{"formula": "MgY2Ni4Si3", "sg": "P-4m2", "xc": "OFR2", "computed band gap [eV]": 0.0}
{"formula": "trigonal TaMo2VSe8", "sg": "P3m1", "case": "uniaxially strained by -1.5% along [11-20]", "xc": "r²SCAN+rVV10", "mean transverse strain [%]": 0.316}
{"formula": "PbSi8C", "sg": "R3m", "xc": "r²SCAN", "shear modulus (Hill average) [GPa]": 43.20, "Young's modulus (Hill average) [GPa]": 111.1, "elastic constant C11 [GPa]": 130.6, "elastic constant C12 [GPa]": 58.78, "elastic constant C13 [GPa]": 52.77, "elastic constant C33 [GPa]": 196.2}
{"formula": "Si3GeSn2", "sg": "P3m1", "xc": "LAK", "density of states within about 0.4 eV of the Fermi level [states/eV per atom]": 0.134}
{"formula": "monoclinic Pd7Cr3", "sg": "C2/m", "case": "ferromagnetic", "xc": "r²SCAN", "net magnetic moment [μB per atom]": 1.1}
{"formula": "CuP2MoSe6", "sg": "C2/m", "xc": "r²SCAN+rVV10", "formation energy [eV per atom]": -0.2}
{"formula": "trigonal Al3Pt2", "sg": "P-3m1", "case": "[0001], [1-100] shear strain component = +2.25%", "xc": "MEAM (force field)", "energy relative to the unstrained cell [meV/atom]": 0.107, "shear stress [GPa]": 0.109}
{"formula": "cubic HgLa3O", "sg": "Pm-3m", "xc": "WC", "volume [Å³ per atom]": 25}
{"formula": "monoclinic Zr2AuAg3K4S8", "sg": "C2", "xc": "HSE", "computed smallest direct gap [eV]": 2.635}
{"formula": "monoclinic ordered CaAuGa1.5Al0.5", "sg": "Cm", "case": "P = 4 GPa", "xc": "r²SCAN", "density of states within about 0.2 eV of the Fermi level [states/eV per atom]": 0.276}
{"formula": "rhombohedral GaCu2Ca", "sg": "R-3m", "xc": "HSE", "bulk modulus [GPa]": 56}
{"formula": "cubic ordered Zr0.5Ti0.5Ir3", "sg": "Fm-3m", "case": "uniaxially strained by +0.8% along [001]", "xc": "r²SCAN", "volume [Å³ per atom]": 15}
{"formula": "orthorhombic Ni2PtCo3Mn2", "sg": "Pmm2", "xc": "MACE-MPA-0 (machine-learned potential)", "lowest optical phonon at the zone centre (negative if imaginary) [cm⁻¹]": 111.3}
{"formula": "TiNiCo2", "sg": "P4/mmm", "case": "at 2.5 GPa", "xc": "AM05", "volume [Å³ per atom]": 11}
{"formula": "cubic Cd3GeTe4", "sg": "Pm-3m", "xc": "rSCAN", "volume [Å³ per atom]": 28}
{"formula": "Mg3CdPbSeTe4", "sg": "Cm", "xc": "DD-RSH-CAM", "computed smallest direct gap [eV]": 2.716}